Simulation summary

Within MACE-MPA-0 (machine-learned potential), NbTiGe₂Si₂ (F222) is found to have a K_0 of 172 GPa.